First-principles data

Calculations on a Si atom (in Cl3Si; bonded to 3 Cl, and to 2 O of the surface) of reacted SiCl4 (split into Cl3Si (on Hf and O) and Cl (on Hf)) on hydroxylated m-HfO<sub>2</sub>(-111) slab with 2.3 singly coordinated and 2.3 bridge-bonded OH groups per nm² of surface (at a coverage of 0.76/nm²) with r2SCAN ΔSCF on r2SCAN+rVV10 geometries (remark: not checked against measurements; other products may be lower) yield a shift in Si 2p3/2 core ionisation energy relative to silicon attached to 4 Cl in SiCl<sub>4</sub> gas of -1.67 eV, a ΔBE_initial(Si 2p3/2) vs. Si bonded to 4 Cl in SiCl<sub>4</sub>(g) of -0.46 eV and a core-hole screening part of the Si 2p3/2 CLS relative to Si coordinated to 4 Cl in an isolated SiCl<sub>4</sub> molecule of -1.21 eV.
Calculations on the gas-phase dissociation SnMe2(OH) → SnMe(OH) + CH3 with CCSD(T)//ωB97X-D3(BJ) (remark: not checked against measurements) yield an energy required to break the bond at T = 0 K of 1.22 eV.
Calculations on an S atom (in O2S; bonded to 2 O) of reacted SO2Cl2 (split into O2S (on Cu) and 2 × Cl (on Cu)) on bare Cu(111) (coverage 1.14 per nm²) with PBEsol ΔSCF on r2SCAN+rVV10 geometries (remark: not checked against measurements; other products may be lower) yield a binding-energy shift ΔE<sub>B</sub> of the S 2p3/2 level from that of S bound to 2 O and 2 Cl in gaseous SO<sub>2</sub>Cl<sub>2</sub> after addition of the adsorbate-free surface's work function φ of -6.85 eV.
With HSE06, we obtain for interstitial O in non-crystalline In-Ga oxide of metal ratio In:Ga = 1:2 (site whose q = 0 optimized structure is a peroxide, cation distances 2.00 Å (Ga) and 2.27 Å (In) for one O, 1.91 and 2.02 Å (both Ga) for the other) (remark: a learned potential made the glass; not checked against measurements, and a related check on crystals missed; one site in one model) a (0/2-) level relative to the valence band maximum of 1.84 eV.
With scalar-relativistic Hartree-Fock, we obtain for an isolated system of one neutral boron atom and one neutral indium atom (energy: CM frame, scattering: classical, potential: repulsive part, state: lowest found) (remark: not checked against measurements) a diffusion cross-section Q⁽¹⁾ at E = 100 eV of 2.60 Å², a diffusion cross-section Q⁽¹⁾ at E = 300 eV of 1.45 Å², a diffusion cross-section Q⁽¹⁾ at E = 1000 eV of 0.673 Å² and a diffusion cross-section Q⁽¹⁾ at E = 3000 eV of 0.286 Å².
With rev-vdW-DF2, we obtain for the reaction CN* → C* + N* on Si-terminated hexagonal MoSi2(10-11) (remark: this method missed its lab check; the surface itself rearranges; a much lower path may exist) an activation energy (E<sub>a</sub>) relative to the adsorbed reactant state of 2.00 eV.
With rev-vdW-DF2, we obtain for AlMe2(OiPr) adsorbed on bare Ni(111) (coverage 1.20 per nm², reacted: split into AlC4H10O (on Ni) and CH3 (on Ni), 1 Al-C bond opened) (remark: the same calculation in r2SCAN+rVV10 missed its lab check; counts from the monomer, though the vapour can be largely dimers; other products may be lower) a reactive adsorption energy from the gas (negative if exothermic) of -2.20 eV.
With harmonic transition-state theory on RPBE//rev-vdW-DF2, we obtain for the surface step Ru(CH<sub>2</sub>C(CH)CH<sub>2</sub>)(CO)<sub>3</sub>* → Ru(CO)<sub>3</sub>* + CH<sub>2</sub>C(CH)CH<sub>2</sub>* on the Ru(10-11) surface (remark: only an estimate, as no saddle converged) a log10 of the rate constant of the forward reaction in s⁻¹ at 200 °C of 7.9, a log10 of the rate constant of the forward reaction in s⁻¹ at 300 °C of 8.8 and a log10 of the rate constant of the forward reaction in s⁻¹ at 400 °C of 9.4.